crystal & system & theory & remark & result \\
\hline
TiN (100), bare & reaction [C4H9S]* + RuCpEt(CO)2 → [C4H9S]Ru(C5H5)Et(CO)* + CO (RuCpEt(CO)2 = dicarbonyl(cyclopentadienyl)(ethyl)ruthenium) at a full inhibitor layer of butanethiol (bound by BuSH → C4H9S* + ½ H2; 5.6 per nm²), less one molecule per cell,, in-plane cell area 1.78 nm², pressure of the gas 10 Pa & transition-state theory on rev-vdW-DF2//r2SCAN+rVV10 & not checked against measurements; a higher saddle may lie on the way; from a constrained structure, not a true saddle; its electronic state is in doubt; the reference layer relaxed to a lower form; with estimated vibrations & Arrhenius activation energy of the reaction from the adsorbed state (250 °C) 3.41 eV; log10 of the rate constant of the reaction from the adsorbed state in s⁻¹ (250 °C) -20.9 \\
amorphous HfO2 surface with an OH density of 6.7 nm⁻² & tetrakis(dimethylamido)hafnium adsorbed on a full inhibitor layer of butyltrihydroxysilane (bound by Si(nBu)(OH)3 + OH* → SiC4H11O3* + H2O; 4.2 per nm²), in-plane cell area 1.19 nm², pressure of the gas 10 Pa & transition-state theory on optB88-vdW//r2SCAN+rVV10 & not checked against measurements; one patch of a glass that a learned potential made; the reference layer relaxed to a lower form; with estimated vibrations & log10 of the equilibrium fractional coverage by the intact molecule, ignoring reactions (250 °C) -6.5 \\
(2×1)-O/W(110) with 1/2 ML of O at 3-fold sites & reaction Hf(NMe2)4 → Hf(NMe2)3* + NMe2* (Hf(NMe2)4 = tetrakis(dimethylamido)hafnium) at a full inhibitor layer of (dimethylamino)trimethylsilane (bound by SiMe3(NMe2) → SiC3H9* + C2H6N*; 1.2 per nm²), A = 1.70 nm² per cell & r2SCAN+rVV10 & not checked against measurements & reaction energy (from the separated reactants to the adsorbed products) -0.75 eV \\
amorphous SiO2 surface with an OH density of 4.1 nm⁻² & tris(methylcyclopentadienyl)yttrium adsorbed on a full inhibitor layer of (dimethylamino)trimethylsilane (bound by SiMe3(NMe2) + H* → SiC3H9* + C2H7N; 2.8 per nm²), A = 1.45 nm² per cell & r2SCAN+rVV10 & not checked against measurements; one patch of a glass that a learned potential made; the slab has a lower form & molecular adsorption energy (negative if bound) -0.76 eV \\
ruthenium (0001) surface with an ordered (2×2) oxygen adlayer in hcp hollows at 1/4 monolayer coverage & reaction HfCp(NMe2)3 → Hf(C5H5)(NMe2)2* + NMe2* (HfCp(NMe2)3 = (cyclopentadienyl)tris(dimethylamido)hafnium), in-plane cell area 1.01 nm², pressure of the gas 10 Pa & transition-state theory on r2SCAN+rVV10 & this method missed its lab check on sticking probabilities; crowded by its periodic images; the adsorbed molecule has a nearly broken bond; the product can fall back, so it assumes a further step that takes 1 s & log10 of the net rate per site in s⁻¹, ignoring competing reactions (150 °C) 4.1; log10 of the net rate per site in s⁻¹, ignoring competing reactions (250 °C) 4.1; log10 of the net rate per site in s⁻¹, ignoring competing reactions (350 °C) 3.8; log10 of the net rate per site in s⁻¹, ignoring competing reactions (450 °C) 1.2 \\